r2SCAN ΔSCF on r2SCAN+rVV10 geometries run on F-covered Si(100)-p(2×1) with all dimers doubly occupied (one F per dimer Si), surface Si atom (bonded to H and 3 Si; 1.5 Å below the adsorbate-free surface's top heavy atom) beside reacted trisilylamine (split into FH8NSi3 (with F from the slab, with no bond to the surface) and H (on Si)), coverage 0.85 per nm² (remark: its lab check passed, but had no case like this; other products may be lower) finished: core-level Si 2p3/2 binding energy (from the vacuum level of the adsorbate-free surface, calibrated to one measured line) = 105.62 eV, core-level Si 2p3/2 binding-energy shift (relative to the substrate's own line) = 0.07 eV, initial-state part of the Si 2p3/2 shift (relative to the substrate's own line) = -0.18 eV, final-state (screening) part of the Si 2p3/2 shift (relative to the substrate's own line) = 0.25 eV